First-principles data

Crystal & Symmetry & Method & Average K Bader charge [e] & Average Pd Bader charge [e] & Average Pu Bader charge [e] & Average Se Bader charge [e] \\
\hline
orthorhombic Pu2PdKSe4 & Cmcm & r2SCAN+rVV10 & 0.81 & -0.11 & 1.71 & -1.03 \\